First-principles data

InMe3 adsorbed on bare α-MoO3(010), coverage 0.77 per nm², intact
functional: r²SCAN+rVV10
remark: the gap nearly closes, so it's sensitive to the cell and method; at best metastable, as a reacted form is lower in r2SCAN+rVV10
E_def(surface): 0.05 eV
distortion energy of the adsorbate, E_dist,ads: 0.06 eV
E_int between the deformed adsorbate and surface: -0.75 eV
dispersion component of the adsorption energy from the nonlocal correlation functional: -0.33 eV

hydroxylated monoclinic HfO2(-111) surface with terminal and bridging OH densities of 2.3 and 2.3 nm⁻², respectively, reaction Mo(CO)6 → Mo(CO)5* + CO (neutral ligand's displacement), cell cross-section 1.31 nm² parallel to the surface
functional: transition-state theory on HSE06-D3(BJ)//r²SCAN+rVV10
remark: not checked against measurements; a more strongly bound state lies off this path; the barrier may be largely the molecule's release from another site
base-10 logarithm of the rate constant (s⁻¹) at 100 °C, with the adsorbed state as the initial state: -2.8
base-10 logarithm of the rate constant (s⁻¹) at 200 °C, with the adsorbed state as the initial state: 0.5
base-10 logarithm of the rate constant (s⁻¹) at 300 °C, with the adsorbed state as the initial state: 2.6
base-10 logarithm of the rate constant (s⁻¹) at 400 °C, with the adsorbed state as the initial state: 4.2

tungsten (110) surface with an ordered (2×1) oxygen adlayer in three-fold hollows at half-monolayer coverage, HfCl4 adsorbed, cell footprint 1.13 nm²
functional: transition-state theory on optB88-vdW//r²SCAN+rVV10
remark: not checked against measurements
Arrhenius activation energy Ea,des for desorption of the intact molecule, T = 250 °C: 1.71 eV
log10 k_des (k_des in s⁻¹) for desorption of the intact molecule at 150 °C: -3.1
log10 k_des (k_des in s⁻¹) for desorption of the intact molecule at 250 °C: 0.8
log10 k_des (k_des in s⁻¹) for desorption of the intact molecule at 350 °C: 3.4
log10 k_des (k_des in s⁻¹) for desorption of the intact molecule at 450 °C: 5.3

Si vacancy close to the interface of a Si0.5Ge0.5 epilayer pseudomorphically strained to Si(001), at a depth of 2.1 Å in the Si0.5Ge0.5 from interface 1, with 2 Ge + 2 Si as nearest neighbors
functional: hybrid DFT (HSE06)
remark: one site in one model
total spin magnetic moment (q = 0): 0.00 μB
shortest Si–Ge separation across the vacancy, charge state 0: 2.89 Å

a regular O atom near the interface of amorphous Al2O3 on amorphous In3GaZn2O8, 2.8 Å into the amorphous In3GaZn2O8 from interface 2, total charge +1, reaction: O-H → H on another O, sought towards the channel's middle
functional: DFT (r2SCAN)
remark: one path at one site in one model; not checked against measurements
energy barrier from the initial state to the transition state: 0.09 eV
Ea,rev: 0.17 eV
EFS − EIS: -0.09 eV

gas-phase reaction AsH2(OMe) → AsH3 + HCHO
functional: ωB97M-V//PBE0-D3(BJ)
remark: not checked against measurements
Δ‡H at 298 K (one step): 291.1 kJ mol⁻¹
one-step free-energy barrier, ΔG‡, at T = 298 K and p = 1 bar: 292 kJ mol⁻¹
one-step free-energy barrier, ΔG‡, at T = 500 K and p = 1 bar: 292 kJ mol⁻¹
one-step free-energy barrier, ΔG‡, at T = 700 K and p = 1 bar: 293 kJ mol⁻¹

gas-phase reaction BCl2(NHiPr) → BCl2(NH2) + propene
functional: transition-state theory on CCSD(T)//PBE0-D3(BJ)
remark: not checked against measurements
log10[k∞(200 °C)/s⁻¹]: -23.0
log10[k∞(300 °C)/s⁻¹]: -16.5
log10[k∞(400 °C)/s⁻¹]: -12.0

gaseous AlH(OSiH3), name: hydrido(siloxo)aluminium
functional: PBE0-D3(BJ)//ωB97X-D3(BJ)
remark: not checked against measurements
IP_vert: 8.00 eV
adiabatic IP: 7.10 eV
VEA: 0.85 eV
EA_ad: 1.25 eV
VDE of the anion: 1.74 eV

substitutional F on the O site in amorphous In-Zn-O (In:Zn = 1:2), host O site with Zn/In/In/Zn neighbours originally at 2.02/2.09/2.13/2.22 Å
functional: HISS
remark: a learned potential made the glass; not checked against measurements; one site in one model; may include the glass's own relaxation; the ion has left its site, so it's more like an interstitial near a neutral vacancy
(-/+) transition level below the conduction band: 0.10 eV

a layer of atomic O on the Cu(111) surface, 5.9 O atoms/nm²
functional: RPBE on rescaled rev-vdW-DF2 geometries
remark: the same calculation in rev-vdW-DF2 missed its lab check on pure metals
mean adsorption energy per O atom (O taken from gaseous H2O minus H2, negative if exothermic): 1.05 eV

iron–lutetium neutral-atom pair in isolation, lowest-energy state found, zero impact parameter, as a function of c.m. collision energy
functional: scalar-relativistic CCSD(T)
remark: not checked against measurements; less sure, as one determinant describes the pair poorly
minimum internuclear distance at a collision energy of 1 eV: 1.796 Å
minimum internuclear distance at a collision energy of 3 eV: 1.664 Å
minimum internuclear distance at a collision energy of 10 eV: 1.448 Å

AlMe3 adsorbed on amorphous SiO2 with 4.1 F per nm², intact molecule, surface coverage 0.69 nm^-2
functional: rev-vdW-DF2//r²SCAN+rVV10
remark: not checked against measurements; one small patch, and a learned potential made the glass; counts from the monomer, though the vapour can be largely dimers; the surface is metastable, as it has a lower form; at best metastable, as a reacted form is lower in r2SCAN+rVV10
adsorption energy E_ads (negative = exothermic): -0.47 eV

one Pd atom on free-standing monolayer h-BN with a 21.8° tilt boundary of pentagons and heptagons, with N-N bonds
functional: r²SCAN+rVV10
remark: not checked against measurements
top-to-bottom penetration barrier (Eb) from the as-landed adsorbed state: 3.11 eV
activation energy for passing through the sheet from below, starting from the landing site: 3.10 eV

niobium-doped R3m InGaZnO4 with a dopant concentration of 1.4×10²¹ cm⁻³ (11.1% of the indium sites), crystalline, separate Ga and Zn layers, periodic dopants (q = 0, site sym. m), undoped r2SCAN cell, w/o SOC
functional: HSE06 on r²SCAN geometries
remark: not checked against measurements; another form is close in energy, and other methods may prefer it
theoretical mean energy of the majority-spin Nb d level in the gap (above the valence band edge): 2.53 eV
theoretical bottom of the majority-spin Nb d level in the gap (above the valence band edge): 2.51 eV
theoretical top of the majority-spin Nb d level in the gap (above the valence band edge): 2.55 eV
filling of the majority-spin Nb d level in the gap: 100 %
share on Nb of the majority-spin Nb d level in the gap: 77 %

C2H6* → 2 CH3* on Al-terminated Al3Ta(110)
functional: optB88-vdW//rev-vdW-DF2
remark: not checked against measurements
ΔrE for separately adsorbed species: 0.09 eV

rutile SnO2, Mg on the Sn site (Mg_Sn), charge -1, spin 1/2, about Cs symmetry, nucleus: O with 2 Sn at 2.14 to 2.17 Å and 1 Mg at 2.20 Å, with the most spin
functional: DD-PBE0 on HSE06 geometries
¹⁷O isotropic hyperfine coupling constant: -50.3 MHz
b(¹⁷O) in A∥ = a + 2b: -132 MHz
¹⁷O quadrupole coupling constant: -14.0 MHz
spin density integrated over the atom's Voronoi cell: 0.902 electrons

amorphous InGaZnO4 (a-InGaZnO4), O atom (neighbours In at 2.05 Å (which has 5 O), In at 2.09 Å (6 O), In at 2.16 Å (6 O); 2.6 Å from the defect) at interstitial H (charge -1; as H on metal; nearest metals In at 1.7 Å, Ga at 2.4 Å, In at 2.6 Å, In at 3.1 Å and In at 3.2 Å)
functional: LAK on r²SCAN geometries
remark: such values missed their lab check; a learned potential made the glass; usually not the lowest form at this charge
C_Q(¹⁷O): 4.03 MHz
EFG asymmetry parameter η: 0.28

amorphous In-Ga-Zn oxide (In:Ga:Zn = 1:3:2), Ga atom (with a share of the trapped electrons; neighbours O at 1.87, 1.88 and 1.90 Å; nearest metal Ga at 2.57 Å; 1.66 Å from the defect) at an O vacancy (charge 0; the missing O was bonded to 3 Ga; nearest metals Ga at 1.4 Å, Ga at 1.7 Å, Ga at 1.9 Å, Zn at 3.5 Å and Zn at 3.5 Å)
functional: LAK ΔSCF on r²SCAN geometries
remark: not checked against measurements; a learned potential made the glass
ΔEB(Ga 2p) with respect to the pristine-film Ga average: -0.67 eV

NaSn5 [P-421m, No. 113], r2SCAN-optimized geometry
functional: r²SCAN with spin–orbit coupling + Boltzmann transport with a constant relaxation time
remark: the same calculation in r2SCAN missed its lab check on Hall coefficients for a constant mean free path; so anisotropic that a polycrystal's value can lie far from the mean
295 K ordinary Hall coeff. (low field, B along a, − for electrons, + for holes): -7.08 ×10⁻¹⁰ m³/C
ordinary part of the weak-field Hall coefficient at 295 K for H//c (RH < 0 if electron-like): -0.578 ×10⁻¹⁰ m³/C
direction-averaged ordinary low-field Hall coefficient RH at 295 K (negative for electrons): -4.91 ×10⁻¹⁰ m³/C

gas-phase dissociation GeMe3(SMe) → GeMe3 + SMe
functional: ωB97M-V//ωB97X-D3(BJ)
remark: not checked against measurements
bond dissociation energy at 0 K: 3.37 eV

ZnEt2 adsorbed on bare Si0.5Ge0.5(100), with buckled dimers (p(2×2)), coverage 0.82 per nm², intact
functional: RPBE-D3//r²SCAN+rVV10
remark: the same calculation in r2SCAN+rVV10 missed its lab check; one random arrangement of the alloy; at best metastable, as a reacted form is lower in r2SCAN+rVV10
adsorption energy E_ads (negative = exothermic): -0.64 eV

substrate-free GeO2 film (tetragonal rutile, P42/mnm) with (110) orientation and 4 layers of cations, bare surfaces
functional: PBEsol on r²SCAN+rVV10 geometries
remark: not checked against measurements
specific surface energy (mean of both faces): 1.00 J m⁻²
energy with the rutile-structured bulk (P42/mnm) taken as zero: 279.1 meV per cation
absolute electrostatic potential energy difference between the vacuum regions on either side of the slab: 0.00 eV

wurtzite GaN with Sc on 33.3% of the cation sites, (0001) film at -3% biaxial strain, one quasi-random Ga32Sc16N48 cell, single domain
functional: DFT (r2SCAN)
remark: not checked against measurements
stiffness tensor element c11: 311 GPa
stiffness tensor element c12: 161 GPa
stiffness tensor element c13: 132 GPa
stiffness tensor element c33: 310 GPa
stiffness tensor element c44: 61 GPa

hydrogen–arsenic neutral-atom pair in isolation, lowest of the calculated electronic states
functional: scalar-relativistic r²SCAN
energy of the highest occupied orbital at an internuclear distance of 0.25 Å: -6.40 eV
energy of the highest occupied orbital at an internuclear distance of 0.3 Å: -6.41 eV
energy of the highest occupied orbital at an internuclear distance of 0.35 Å: -6.44 eV
energy of the highest occupied orbital at an internuclear distance of 0.4 Å: -6.49 eV
energy of the highest occupied orbital at an internuclear distance of 0.45 Å: -6.59 eV
energy of the highest occupied orbital at an internuclear distance of 0.5 Å: -6.71 eV